Calculated properties

Q: What does DFT-LDA give for monoclinic ordered GaSn$_{0.25}$Ge$_{0.75}$Se (No. 8) (remark: doubtful: it includes the strain energy of another functional's geometry)?
A: The GaGeSe–GaSnSe mixing energy (R$\bar{3}$m endmembers as reference) is 2.337 meV/atom.